First-principles data

ScGa₂AlO₆ (R3) by r2SCAN (remark: doubtful) -> hole mass (harmonic mean over directions) 2.344 m_e
CdSnO₃ (C2/m), -1.6% biaxial strain in the (100) plane by LDA (remark: doubtful) -> hole mass (harmonic mean over directions) 0.965 m_e